We ran r²SCAN on rhombohedral Mg3IrO6 (R-3, no. 148) and found that its magnetic moment per atom is 0.00 μB/atom.
We ran r2SCAN+rVV10 on UO2(SO4) (P21/c) and found that its magnetic moment per atom is 0.00 μB/atom.
When rhombohedral Ca6MgO7 (R-3m, no. 166) is calculated with r²SCAN, the magnetic moment per atom is 0.00 μB/atom.
We ran HSE on Cs8K4SiTe3F10 (I4/mmm) and found that its magnetic moment per atom is 0.00 μB/atom.
We ran r²SCAN on rhombohedral Zn15Ti16GeO48 (R3, no. 146) and found that its magnetic moment per atom is 0.00 μB/atom.
When Sr4PdCd3 (P4/mmm) is calculated with r2SCAN+rVV10, the magnetic moment per atom is 0.00 μB/atom.
We ran rev-vdW-DF2 on triclinic SbI3Br2Cl6 (P-1, no. 2) and found that its magnetic moment per atom is 0.00 μB/atom.
We ran r²SCAN on MnRu2Ga3 (C2) and found that its magnetic moment per atom is 0.00 μB/atom.